Task: estimate the rev-vdW-DF2 result for an ordered monolayer of the carboxylic acid C12H24O3 (R-COOH → RCOO* + H*, R = 11-hydroxyundecyl, H* on a surface anion) on bare (-111) surface of the monoclinic polymorph of HfO2 (packing density 2.29 molecules/nm², 1 per supercell) (remark: this kind of calculation missed its lab check).
Answer: monolayer thickness (top atom of the uncoated surface to top atom of the molecules, excluding H) 7.5 Å

Task: estimate the r2SCAN+rVV10 result for TaCl5 adsorbed on bare Si(100), with buckled dimers (p(2×2)) (coverage 0.85 per nm², intact) (remark: this method missed its lab check; partly dissociated, with a bond stretched by over 18%; at best metastable, as a reacted form is lower in r2SCAN+rVV10).
Answer: E_ads (negative for stable adsorption) -2.22 eV

Q: What does transition-state theory on RPBE//r2SCAN+rVV10 give for the etch step (*O)2Si(OH)2 + HF(g) → (*O)2SiF(OH) + H2O(g) (HF replacing OH, with a neighbouring group of the surface as the proton's relay) on hydroxylated α-quartz SiO2(0001) surface with a geminal silanol density of 9.7 OH/nm² (1.44 nm^2 surface supercell) (remark: r2SCAN+rVV10 missed its lab check on barriers; a lower path may exist)?
A: The log10 of the reaction rate per free site (s⁻¹) from the gas at 1 Torr and 25 °C is -17.4, the log10 of the reaction rate per free site (s⁻¹) from the gas at 1 Torr and 250 °C is -9.1, the log10 of the reaction rate per free site (s⁻¹) from the gas at 1 Torr and 600 °C is -4.7, the log10 of the unimolecular rate constant in s⁻¹ at 25 °C, adsorbed state to transition state is -11.4 and the log10 of the unimolecular rate constant in s⁻¹ at 250 °C, adsorbed state to transition state is -1.4.

Task: estimate the r2SCAN+rVV10 result for RuO4 adsorbed on a full inhibitor layer of ethanol (bound by EtOH → C2H5O* + ½ H2; 6.7 per nm²), less one molecule per cell, on bare TiN(100) surface (simulation cell cross-section 1.78 nm²).
Answer: d(O_ads–Ti_surf), shortest 1.72 Å, h(Ru) of the precursor above the uppermost heavy atom of the unperturbed layer -2.1 Å and net Bader charge of the adsorbed molecule -1.88 e

Task: estimate the LAK on r2SCAN geometries result for an In atom (bonded to 6 O; 3.65 Å from the defect) at an O vacancy holding one H (charge -1; as H on metal; the missing O was bonded to 1 In, 1 Ga and 2 Zn; nearest metals Ga at 1.7 Å, Zn at 2.0 Å, Zn at 2.4 Å, In at 3.1 Å and Ga at 3.2 Å) in amorphous-phase InGaZnO4 (remark: such values missed their lab check, which had only other elements; a learned potential made the glass; it may ionize in a larger cell; metals trap two of the electrons, and in HSE06 such forms are almost never as stable as charge +1).
Answer: ¹¹⁵In quadrupolar coupling constant C_Q 181 MHz

Q: What does r2SCAN + T-matrix give for Hf substituting for Ga in GaN (q = +1) (remark: not checked against measurements; the defect's scattering is probably a little low; a weak resonance can come from the cell's size)?
A: The resonant frequency of phonon–defect scattering is 2.9 THz.

Q: What does r2SCAN give for substitutional hydrogen on an oxygen site, H_O, in amorphous indium gallium zinc oxide (In:Ga:Zn = 3:1:1) (total charge +1, r(H–Zn) = 1.93 Å, r(H–In) = 1.94 Å, r(H···O) = 2.74 Å to the nearest O) (remark: a learned potential made the glass; this method's wavenumbers just missed their lab check)?
A: The highest harmonic wavenumber of H is 1115 cm⁻¹ and the Bader charge on H is -0.49 e.

Q: What does r2SCAN+rVV10 give for the reaction SiH4(g) + Cl* → H* + SiH3Cl(g) (exchange with a surface group; the two bonds swap partners) at a surface Si atom on Cl/Si(001)-(2×1) with one subsurface Ge atom under the active site (periodic surface cell, 2.36 nm²)?
A: The H-Si bond length of the newly formed bond in the product is 1.49 Å.

Q: What does optB88-vdW//r2SCAN+rVV10 give for the reaction HfCp(NMe2)3 → Hf(C5H5)(NMe2)2* + NMe2* (HfCp(NMe2)3 = (cyclopentadienyl)tris(dimethylamido)hafnium) at a full inhibitor layer of hexafluoroacetylacetone (enol) (bound by Hhfac → C5HO2F6* + ½ H2; 2.7 per nm²), less one molecule per cell, on clean (111) facet of Cu (simulation cell cross-section 1.48 nm²) (remark: not checked against measurements; an unconfirmed saddle; the inhibitors move aside, over an unknown barrier)?
A: The saddle-point energy relative to the isolated reactants is 0.15 eV, the energy barrier with respect to the adsorbed state is 1.58 eV and the change in transition-state energy due to the inhibitor (inhibited − uninhibited, most favorable site on each) is 0.55 eV.

Task: estimate the PBEsol result for P substituting for Co at the coincidence interface of Si-terminated CoSi2(111) with N-terminated WC-type TaN(0001) (1 solute per 0.86 nm², 7:12 surface unit cell match, twist angle 10.9°, TaN strain -2.2% and -2.2%) (remark: not checked against measurements; an idealized interface, with no sites tried inside the TaN; a lower structure may exist; the clean interface may be only metastable).
Answer: energy of the solute at its most stable segregation site minus that on a substitutional site in bulk CoSi2 -0.50 eV

Q: What does scalar-relativistic r2SCAN give for a neutral Sb atom interacting with a neutral Te atom in vacuum (lowest electronic state found, positive when Te carries the partial positive charge)?
A: The dipole moment μ at an interatomic distance of 0.8 Å is -1.64 D, the dipole moment μ at an interatomic distance of 0.9 Å is 0.28 D, the dipole moment μ at an interatomic distance of 1 Å is 0.59 D, the dipole moment μ at an interatomic distance of 1.1 Å is 0.74 D, the dipole moment μ at an interatomic distance of 1.2 Å is 0.80 D and the dipole moment μ at an interatomic distance of 1.3 Å is 0.82 D.

Task: estimate the r2SCAN result for V_Al–V_Re complex in Al6Re (#63) (remark: not checked against measurements; a lower path may exist; may depend on the cell's size; uses lower magnetic states in which it wasn't relaxed).
Answer: saddle-point volume minus initial-state volume for a jump along c -0.8 Å^3, ν* (Vineyard), ∥ c 73 THz and absolute value of the imaginary vibrational frequency at the transition state for the jump along the c axis 2.3 THz

Q: What does DD-PBE0 give for molecular O2 trapped interstitially in an amorphous In/Ga/Zn oxide, In:Ga:Zn = 1:1:2 (remark: a learned potential made the glass; not checked against measurements, and a related check on crystals missed)?
A: The standard deviation over sites beside voids of the effective correlation energy U is 0.43 eV.

Q: What does LAK on r2SCAN geometries give for a Zn atom (bonded to 5 O; to 4 O without the defect; 2.40 Å from the defect) at an O vacancy holding two H (charge +2; as one H on metal and a hydroxyl; the missing O was bonded to 4 Zn; nearest metals Zn at 2.0 Å, Zn at 2.3 Å, Zn at 2.3 Å, Zn at 2.3 Å and Zn at 3.5 Å) in amorphous In-Ga-Zn oxide (In:Ga:Zn = 1:1:4) (remark: such values missed their lab check; a learned potential made the glass)?
A: The ⁶⁷Zn quadrupole coupling C_Q (eQV_zz/h) is 27.5 MHz.

Q: What does RPBE on rescaled r2SCAN geometries give for a freestanding nanowire (growth direction [100], diameter 0.8 nm) of MoSi2 (#139) (Mo4Si8 per period, 12 atoms in total) (remark: this method missed its lab check on elements' work functions)?
A: The WF is 4.48 eV.

Q: What does rev-vdW-DF2 give for the AlH(a) → Al(a) + H(a) dissociation step on the Mo(110) facet (remark: this method missed its lab check)?
A: The activation barrier relative to the adsorbed reactant is 0.15 eV.

Task: estimate the r2SCAN+rVV10 result for single Cd atom on freestanding pristine monolayer 1T-HfSe2 (remark: this method missed its lab check).
Answer: −ΔE_ads at the most stable site, relative to the free atom 0.25 eV and energy at the most stable site relative to bulk Cd 1.07 eV

Q: What does PBEsol + transition-state theory with r2SCAN vibrations give for a Mo vacancy in Mo5Si3 (#140) (remark: the same calculation in r2SCAN missed its lab check on diffusion in compounds)?
A: The log₁₀ of the defect's own diffusivity parallel to c (cm²/s, not multiplied by defect concentration) at 300 °C is -19.0.

Task: estimate the rev-vdW-DF2//r2SCAN+rVV10 result for the reaction Si* + F* + SiCl4(g) → SiCl* + SiFCl3(g) at a top Si atom (originally bonded to 3 N and 1 F) on β-Si3N4(0001) surface terminated with 6.0 F and 6.0 NH per nm² (1.50 nm^2 surface supercell) (remark: not checked against measurements).
Answer: energy change on ligand uptake 0.11 eV

Task: estimate the HSE06 result for Fe substituting for Al in α-Al2O3 (#167) (charge +2, spin 3/2, about C3 symmetry, nucleus: O with 4 Al at 1.84 to 2.00 Å, 3.51 Å from the atom with the most spin, mean of 3 alike).
Answer: ¹⁷O isotropic hyperfine coupling constant -0.71 MHz, ¹⁷O dipolar hyperfine coupling T (A∥ = a_iso + 2T) -0.51 MHz, ¹⁷O quadrupole coupling constant 2.40 MHz, EFG asymmetry parameter η 0.54, spin-up minus spin-down electron count in the atom's Voronoi cell 0.005 electrons and p-projected spin magnetization within the atom's PAW sphere 0.005 electrons

Q: What does HSE06 on r2SCAN geometries give for an O atom (bonded to 2 In and 2 Zn; 3.97 Å from the defect) at interstitial H (charge +1; as a hydroxyl; nearest metals Ga at 2.4 Å, In at 2.7 Å, Ga at 2.8 Å, In at 2.8 Å and In at 2.8 Å) in a-InGaZnO (In:Ga:Zn = 4:2:3) (remark: such values missed their lab check; a learned potential made the glass)?
A: The oxygen-17 quadrupolar coupling C_Q is 2.52 MHz.

Task: estimate the rev-vdW-DF2 result for the elementary step CHNH2* → CHNH* + H* at the Ni/Si-terminated (111) surface of NiSi (remark: not checked against measurements).
Answer: reaction energy for separately adsorbed reactants and products -0.34 eV

Task: estimate the r2SCAN ΔSCF on r2SCAN+rVV10 geometries result for an N atom (bonded to 2 C and Sn; one of 2 alike) of intact adsorbed Sn(NMe2)4 on uncovered (111) face of rhodium (adsorbed at an areal density of 1.01/nm²) (remark: its lab check passed, but had no case like this; partly dissociated, with a bond stretched by over 18%; at best metastable, as a reacted form is lower).
Answer: EB(N 1s) (EF = 0, calibrated to one experimental line) 397.16 eV

Q: What does transition-state theory on ωB97M-V//r2SCAN+rVV10 give for the reaction H2(g) + Cl* → H* + HCl(g) (exchange with a surface group; the two bonds swap partners) at a surface Ge atom on chlorine-covered germanium (110) surface (periodic surface cell, 1.36 nm²) (remark: not checked against measurements; a higher saddle may lie on the way; includes the strain of a crowded layer)?
A: The log10 of the reaction rate per free site in s⁻¹ from the gas at 1 Torr and 300 °C is -13.5, the log10 of the reaction rate per free site in s⁻¹ from the gas at 1 Torr and 400 °C is -10.9 and the log10 of the reaction rate per free site in s⁻¹ from the gas at 1 Torr and 500 °C is -8.9.